| formula | symmetry | theory | remark | result |
|---|---|---|---|---|
| monoclinic Ba2Cu2STeSe | Cm, no. 8 | vdW-DF-cx | doubtful | directional harmonic mean hole mass ⟨1/m<sub>h</sub>*⟩⁻¹ 0.541 mₑ |
| tetragonal CaSnAs<sub>2</sub> | I-42d, tetragonal | vdW-DF-cx | doubtful: it relaxed to a cell whose proportions differ from the given one's by over 8% | directional harmonic mean hole mass ⟨1/m<sub>h</sub>*⟩⁻¹ 0.185 mₑ |
| GaBAl4N6 | Cm | PBEsol | - | directional harmonic mean hole mass ⟨1/m<sub>h</sub>*⟩⁻¹ 0.639 mₑ; Hill shear modulus 131.2 GPa; VRH Young's modulus 327.5 GPa; max. Γ phonon freq. (computed cell) 794.6 cm-1; alloy formation enthalpy from the Imm2 parent compounds GaAl<sub>2</sub>N<sub>3</sub> and BAl<sub>2</sub>N<sub>3</sub> 22.53 meV per atom; Hill-averaged Poisson ratio 0.248 |
| orthorhombic SrCaCl<sub>4</sub> | Cmmm, orthorhombic | PBEsol | - | directional harmonic mean hole mass ⟨1/m<sub>h</sub>*⟩⁻¹ 2.326 mₑ |
| rhombohedral LaBiAl<sub>2</sub>O<sub>6</sub> | R3, rhombohedral | r²SCAN+D4 | - | directional harmonic mean hole mass ⟨1/m<sub>h</sub>*⟩⁻¹ 2.222 mₑ |
| tetragonal Sn<sub>5</sub>SSe<sub>3</sub>Te | I4mm, tetragonal | HSE06 | doubtful: the gap is so narrow that the bands may be inverted | directional harmonic mean hole mass ⟨1/m<sub>h</sub>*⟩⁻¹ 0.136 mₑ |
| cubic Ca<sub>3</sub>HgF<sub>8</sub> | Pm-3m, cubic | LDA | - | directional harmonic mean hole mass ⟨1/m<sub>h</sub>*⟩⁻¹ 2.298 mₑ |
| orthorhombic LuMoN<sub>3</sub> | Cmcm, orthorhombic | r²SCAN | - | directional harmonic mean hole mass ⟨1/m<sub>h</sub>*⟩⁻¹ 0.719 mₑ |
| PbAl4Sb4S | R3m | r²SCAN | - | directional harmonic mean hole mass ⟨1/m<sub>h</sub>*⟩⁻¹ 0.264 mₑ |
| rhombohedral CaS<sub>2</sub>O<sub>6</sub> | R3, rhombohedral | PBEsol+D3(BJ) | doubtful | directional harmonic mean hole mass ⟨1/m<sub>h</sub>*⟩⁻¹ 1.987 mₑ |
| orthorhombic CaMg<sub>2</sub>Se<sub>3</sub> | Immm, orthorhombic | vdW-DF | - | directional harmonic mean hole mass ⟨1/m<sub>h</sub>*⟩⁻¹ 0.420 mₑ |
| orthorhombic YGaAl<sub>2</sub>N<sub>4</sub> | Pmm2, orthorhombic | PBEsol | - | directional harmonic mean hole mass ⟨1/m<sub>h</sub>*⟩⁻¹ 1.592 mₑ; Hill shear modulus 61.52 GPa; VRH Young's modulus 164.1 GPa; Hill-averaged Poisson ratio 0.334; isotropic aggregate V<sub>P</sub> 7.367 km/s |
| Pb3CdSe2Te2 | R-3m | rev-vdW-DF2 | - | directional harmonic mean hole mass ⟨1/m<sub>h</sub>*⟩⁻¹ 0.305 mₑ |
| tetragonal Rb<sub>5</sub>AuI<sub>4</sub> | I4/mmm, tetragonal | TASK | doubtful | directional harmonic mean hole mass ⟨1/m<sub>h</sub>*⟩⁻¹ 2.999 mₑ |
| rhombohedral Cd<sub>5</sub>HgSSe<sub>5</sub> | R3, rhombohedral | PBEsol | - | directional harmonic mean hole mass ⟨1/m<sub>h</sub>*⟩⁻¹ 0.122 mₑ; Hill shear modulus 15.08 GPa; VRH Young's modulus 41.30 GPa; elastic tensor component C<sub>11</sub> 73.88 GPa; elastic tensor component C<sub>12</sub> 45.26 GPa |
| monoclinic Hf<sub>2</sub>ZrTiS<sub>8</sub> | Pm, monoclinic | r²SCAN+D3(BJ) | - | directional harmonic mean hole mass ⟨1/m<sub>h</sub>*⟩⁻¹ 0.752 mₑ; max. Γ phonon freq. (computed cell) 355.5 cm-1 |
| MgCdSi2As4 | I-4 | PBEsol | - | directional harmonic mean hole mass ⟨1/m<sub>h</sub>*⟩⁻¹ 0.199 mₑ; Hill shear modulus 29.67 GPa; VRH Young's modulus 77.23 GPa; elastic tensor component C<sub>11</sub> 98.58 GPa; elastic tensor component C<sub>12</sub> 48.99 GPa |
| trigonal Cd<sub>2</sub>HgZn<sub>3</sub>S<sub>6</sub> | P3m1, trigonal | r²SCAN+SOC | - | directional harmonic mean hole mass ⟨1/m<sub>h</sub>*⟩⁻¹ 0.501 mₑ |
| monoclinic Ba<sub>2</sub>Ti<sub>3</sub>O<sub>8</sub> | C2/m, monoclinic | MVS | - | directional harmonic mean hole mass ⟨1/m<sub>h</sub>*⟩⁻¹ 1.923 mₑ |
| rhombohedral NaAlTe<sub>2</sub> | R-3m, rhombohedral | r²SCAN | - | directional harmonic mean hole mass ⟨1/m<sub>h</sub>*⟩⁻¹ 0.396 mₑ |
| Cs5H3F2 | C2/m | rev-vdW-DF2 | doubtful | directional harmonic mean hole mass ⟨1/m<sub>h</sub>*⟩⁻¹ 0.458 mₑ |
| rhombohedral Y<sub>2</sub>Se<sub>3</sub> | R-3c, rhombohedral | AM05 | - | directional harmonic mean hole mass ⟨1/m<sub>h</sub>*⟩⁻¹ 0.423 mₑ |
| rhombohedral CsRb<sub>2</sub>BiF<sub>6</sub> | R3, rhombohedral | PBEsol+D3 | - | directional harmonic mean hole mass ⟨1/m<sub>h</sub>*⟩⁻¹ 2.696 mₑ; Hill shear modulus 8.36 GPa; VRH Young's modulus 22.98 GPa; elastic tensor component C<sub>11</sub> 56.78 GPa; elastic tensor component C<sub>12</sub> 36.26 GPa |
| trigonal Ti<sub>3</sub>Pt<sub>3</sub>Sn<sub>2</sub>Si | P3m1, trigonal | r²SCAN | - | directional harmonic mean hole mass ⟨1/m<sub>h</sub>*⟩⁻¹ 0.738 mₑ |
| trigonal CsPtO<sub>6</sub>I | P312, trigonal | mTASK | doubtful | directional harmonic mean hole mass ⟨1/m<sub>h</sub>*⟩⁻¹ 9.130 mₑ |
| rhombohedral Sb<sub>3</sub>GaS<sub>3</sub>Se<sub>3</sub> | R3, rhombohedral | HLE16 | - | directional harmonic mean hole mass ⟨1/m<sub>h</sub>*⟩⁻¹ 2.957 mₑ |
| tetragonal K<sub>2</sub>CdGeS<sub>4</sub> | I-4, tetragonal | r²SCAN | - | directional harmonic mean hole mass ⟨1/m<sub>h</sub>*⟩⁻¹ 1.006 mₑ |
| PoTe3Cl4 | Cm | optPBE-vdW | doubtful | directional harmonic mean hole mass ⟨1/m<sub>h</sub>*⟩⁻¹ 1.635 mₑ |
| Ag2SnSTe2 | Cmc21 | HISS | - | directional harmonic mean hole mass ⟨1/m<sub>h</sub>*⟩⁻¹ 0.929 mₑ |
| LuTaN2O | Ima2 | optB86b-vdW | - | directional harmonic mean hole mass ⟨1/m<sub>h</sub>*⟩⁻¹ 1.433 mₑ |
| rhombohedral Zn<sub>2</sub>Mg<sub>2</sub>SeTe<sub>3</sub> | R3m, rhombohedral | vdW-DF-cx | - | directional harmonic mean hole mass ⟨1/m<sub>h</sub>*⟩⁻¹ 0.278 mₑ |
| triclinic MgHgSi<sub>2</sub>As<sub>3</sub>P | P1, triclinic | PBEsol | - | directional harmonic mean hole mass ⟨1/m<sub>h</sub>*⟩⁻¹ 0.223 mₑ; Hill shear modulus 31.23 GPa; VRH Young's modulus 81.32 GPa; Hill-averaged Poisson ratio 0.302; isotropic aggregate V<sub>P</sub> 4.744 km/s |